am-InGaZnO4, O atom (bonded to 2 In and 2 Ga at 1.92 to 2.16 Å), defect-free quenched configuration #5
functional: LAK on r2SCAN geometries
remark: such values missed their lab check; a learned potential made the glass
oxygen-17 quadrupolar coupling C_Q: 2.41 MHz